First-principles data

Within r2SCAN with the RPA's correction, AuCu3-type YIn3 is found to have a RPA-corrected average energy of a set of vacancies of 0.90 eV.

Within r2SCAN with the RPA's correction, KPt5 (P6/mmm) is found to have a RPA-corrected average energy of a set of vacancies of 1.27 eV.

Within r2SCAN with the RPA's correction, BaPt (#194) is found to have a RPA-corrected average energy of a set of vacancies of 1.57 eV.

Within r2SCAN with the RPA's correction, Ni3Ge2 (#166) is found to have a RPA-corrected average energy of a set of vacancies of 1.14 eV.

Within r2SCAN with the RPA's correction, B20 CoSi is found to have a RPA-corrected average energy of a set of vacancies of 1.07 eV.

D03 Ta3W was studied in r2SCAN with the RPA's correction, where its RPA-corrected average energy of a set of vacancies equals 3.29 eV.

Within r2SCAN with the RPA's correction, MgPt6Al8 (#148) is found to have a RPA-corrected average energy of a set of vacancies of 1.84 eV.

CsCl-type MgPd (Pm-3m) was studied in r2SCAN with the RPA's correction, where its RPA-corrected average energy of a set of vacancies equals 1.27 eV.

YCu4Si3 (#123) was studied in r2SCAN with the RPA's correction, where its RPA-corrected average energy of a set of vacancies equals 1.49 eV.

Within r2SCAN with the RPA's correction, PtIn (#194) is found to have a RPA-corrected average energy of a set of vacancies of 1.82 eV.

Within r2SCAN with the RPA's correction, MgPt3 (#221) is found to have a RPA-corrected average energy of a set of vacancies of 1.71 eV.

Within r2SCAN with the RPA's correction, VSi2 (#70) is found to have a RPA-corrected average energy of a set of vacancies of 1.48 eV.

L12 Cu3Al was studied in r2SCAN with the RPA's correction, where its RPA-corrected average energy of a set of vacancies equals 0.99 eV.

atokite (Pd3Sn) was studied in r2SCAN with the RPA's correction, where its RPA-corrected average energy of a set of vacancies equals 1.68 eV.

Fe3Ni (Fm-3m) was studied in r2SCAN with the RPA's correction, where its RPA-corrected average energy of a set of vacancies equals 1.25 eV.

Within r2SCAN with the RPA's correction, CrAl3 (#139) is found to have a RPA-corrected average energy of a set of vacancies of 1.51 eV.

LiPt3 (#221) was studied in r2SCAN with the RPA's correction, where its RPA-corrected average energy of a set of vacancies equals 1.56 eV.

Within r2SCAN with the RPA's correction, Mn2CoAl (#216) is found to have a RPA-corrected average energy of a set of vacancies of 1.53 eV.

YCu (#221) was studied in r2SCAN with the RPA's correction, where its RPA-corrected average energy of a set of vacancies equals 1.58 eV.

LiPd3 (#221) was studied in r2SCAN with the RPA's correction, where its RPA-corrected average energy of a set of vacancies equals 1.45 eV.

Rh2AlGe2 (#164) was studied in r2SCAN with the RPA's correction, where its RPA-corrected average energy of a set of vacancies equals 1.41 eV.

Within r2SCAN with the RPA's correction, SrPd2Pt3 (P6/mmm) is found to have a RPA-corrected average energy of a set of vacancies of 1.82 eV.

Within r2SCAN with the RPA's correction, MgPd6Al8 (#148) is found to have a RPA-corrected average energy of a set of vacancies of 1.73 eV.

Within r2SCAN with the RPA's correction, PtTl (P6/mmm) is found to have a RPA-corrected average energy of a set of vacancies of 0.95 eV.